[HSE06] V_O with added Cl near the a-SiO2/a-InGaZnO4 interface (model 2), d_int = 0.5 Å (in a-InGaZnO4, from interface #2) (remark: one site in one model; includes a wider rearrangement of the stack; not checked against measurements): binding energy Eb referenced to an isolated Cl atom, positive for a bound state, with the defect charge unchanged at +1 = 5.01 eV